Compound, Case, Functional, Effective coordination of O atoms, Average bond distance of O to its bonded neighbors [Å]
"La:Hf0.5Zr0.5O2 in the antipolar Pbca phase, 6.25 cation% La, with compensating V_O on 1.56% of O sites", "-3% biaxial strain relative to the polar phase's (001) plane, lowest-energy orientation for this phase, one Hf15Zr15La2O63 SQS cell", r2SCAN+rVV10, 3.3, 2.137
polar orthorhombic (Pca21) Hf0.5Zr0.5O2 with Sc on 6.25% of the cation sites and compensating vacancies on 1.56% of the O sites, "clamped to the polar phase's (111) plane at +3% biaxial strain, in its own lowest orientation, one quasi-random Hf15Zr15Sc2O63 cell", r2SCAN+rVV10, 3.3, 2.145